LDA predicts that Hf3ZrN4 (Pm-3m) has a density of states within about 0.4 eV of the Fermi energy of 0.309 states/eV per atom. MS2 gives RbZnBr3 (P63/mmc) (remark: doubtful: it includes the strain energy of another functional's geometry) an E$_{form}$ of -1.32 eV/atom. RPBE gives C substituting for N (site 4 of 4) in GaAl3N4 (P3m1) (under +3% of biaxial strain in the (0001) plane, 25% C) (remark: doubtful) a net μ$_{spin}$ per cell of 0.234 μ_B and a largest on-site spin moment of 0.134 μ_B. PBE+D4 gives a free-standing 2D crystal of Bi$_2$Sb$_2$Se$_3$Te$_3$ (#6) (2 layers) a cleavage energy of 0.44 J m-2. r2SCAN+SOC predicts that arsenic replacing sulfur (site 2 of 2) in Pb$_4$S$_3$Se (#166) (1 in 12) (remark: doubtful: it includes the strain energy of another functional's geometry) has a substitution energy E$_{sub}$ of 1.60 eV. LDA predicts that a (010)-oriented film of magnesium zinc oxide MgZn$_2$O$_3$ (about 15 Å thick ({110} on the underlying cubic axes), with Cd for the outermost Zn) has a computed minimum direct band gap of 0.814 eV. PBEsol predicts that the (001) face of manganese cobalt silicide MnCoSi (#62) (13.6 Å film) has a surface energy γ of 2.69 J m-2. HSE06 gives the PbSnSSe (11-20) surface (#160) (4.2 Å film) a computed minimum direct band gap of 2.040 eV. r2SCAN+D3(BJ) gives Sn$_3$SSe$_5$ (#157) an a of 6.577 Å and a lattice parameter c of 6.187 Å. PBEsol gives the (11-20) surface of Al2PSb (P3m1) (6.1 Å film) a VBM depth below vacuum of 5.11 eV. PBEsol predicts that the cadmium tin oxide CdSnO$_2$ (#8) has an a of 14.68 Å, a cell parameter along the b axis of 5.536 Å, a lattice parameter c of 5.509 Å, a density of 5.948 g cm⁻³, an average nearest-neighbor distance of 2.130 Å and a conventional unit-cell parameter β of 100.2 degrees. AM05 gives a neutral vacancy on the tin sublattice in tin silicide SnSi$_7$ (#25) (32-atom cell, Si-rich) (remark: doubtful: it includes the strain energy of another functional's geometry) an energy of formation of 3.19 eV. RPBE gives calcium replacing potassium in KSbO$_3$ (#148) (1 in 8) a computed maximum gap around the Fermi energy of 2.823 eV and a computed E$_{LUMO}$ − E$_{HOMO}$ of 0.000 eV. PBE gives the palladium nickel germanide PdNiGe$_2$ (#31) a density of states within about 0.4 eV of the Fermi energy of 0.336 states/eV per atom. r2SCAN gives the (11-20) face of yttrium aluminum oxide YAlO$_3$ (#167) (5.3 Å film) an average nearest-neighbor distance of 1.911 Å, a geometric slab thickness excluding atomic radii of 4.464 Å and a shortest interatomic contact of 1.803 Å. LDA gives vacancy-ordered double perovskite Rb2PdCl6 (Fm-3m) a computed E$_{gap}$ of 1.09 eV.